Calculated properties

formula & system & method & result \\
\hline
gaseous Ti(NMe2)2(OH)2⁺ & doublet, cation of: bis(dimethylamido)dihydroxotitanium & ωB97X-D3(BJ) & shortest Ti-N distance (center to ligand) 1.870 Å; longest Ti-N distance (center to ligand) 2.007 Å; Ti-O distance (center to ligand) 1.770 Å; N-Ti-N angle 93 degrees; smallest N-Ti-O angle 107 degrees; largest N-Ti-O angle 111 degrees \\
gaseous Ti(NMe2)4(CO) & - & PBE0-D3(BJ) & shortest Ti-N distance (centre to ligand) 1.886 Å; longest Ti-N distance (centre to ligand) 1.918 Å; Ti-C distance (centre to ligand) 3.462 Å; intrinsic atomic orbital charge on the central Ti 1.32 e; Bader charge on the central Ti 2.12 e \\
gaseous Ti(NMe2)4(AsH3) & - & PBE0-D3(BJ) & shortest Ti-N distance (centre to ligand) 1.889 Å; longest Ti-N distance (centre to ligand) 1.915 Å; Ti-As distance (centre to ligand) 4.036 Å; intrinsic atomic orbital charge on the central Ti 1.32 e; Bader charge on the central Ti 2.12 e \\
gaseous Ti(NMe2)3(StBu) & - & PBE0-D3(BJ) & shortest Ti-N distance (centre to ligand) 1.872 Å; longest Ti-N distance (centre to ligand) 1.892 Å; Ti-S distance (centre to ligand) 2.345 Å; intrinsic atomic orbital charge on the central Ti 1.23 e; Bader charge on the central Ti 2.04 e \\